First-principles data

Crystal & Symmetry & Theory & Bulk modulus B [GPa] \\
\hline
Sn5Te7 & C2/m & r²SCAN+rVV10 & 31 \\
PdAlO2 & R-3m & r²SCAN & 207 \\